First-principles data

When a (105)-oriented AgCuHgGeTe4 surface (I-4) is calculated with r2SCAN+rVV10, the surface energy γ is 0.49 J m-2.
When a (112)-oriented La5GaSn2 surface (I4/mcm) is calculated with r2SCAN meta-GGA (remark: perhaps lowered by a distortion), the surface energy γ is 0.82 J m-2.
When the (10-11) surface of La2Te (R-3m) is calculated with r2SCAN+rVV10 (remark: perhaps lowered by a distortion), the surface energy γ is 0.69 J m-2.
When a (100)-oriented Sc2Ni2Sn surface (P4/mbm) (NSP calculation) is calculated with r2SCAN meta-GGA, the surface energy γ is 1.54 J m-2.
When the (001) surface of Y3Fe4GaO12 (I-42d) is calculated with r2SCAN+U (remark: may be polar), the surface energy γ is 1.45 J m-2.
When a (101)-oriented SrPdCu surface (Pnma) is calculated with r2SCAN meta-GGA, the surface energy γ is 0.63 J m-2.
We ran r2SCAN+rVV10 on a (101)-oriented Ba3P4 surface (Fdd2) and found that its surface energy γ is 0.63 J m-2.
We ran r2SCAN meta-GGA on a (11-21)-oriented Pr2CuGa3 surface (P6/mmm) and found that its surface energy γ is 1.13 J m-2.